Computed values

When the band of the Si-O stretch of OH bonded to Ru and Si (mixed with the Si-O stretch of OH bonded to Si; one mode per cell) at the reacting site before the step O-H* + O-Ru(C5H5)* → (O)2Ru* + CpH (earlier: RuCp2 binds at O-H and loses Cp as CpH) on amorphous SiO2 with 4.1 OH per nm² (1.5 nm² cell) is calculated with rev-vdW-DF2 (remark: such values missed their lab check in r2SCAN+rVV10; one small patch, and a learned potential made the glass), the harmonic vibrational frequency is 892 cm-1.